According to hybrid DFT (HSE06), Sn$_{4}$CaS$_{5}$ (Immm, no. 71) has a volume of 24.5 Å³/atom.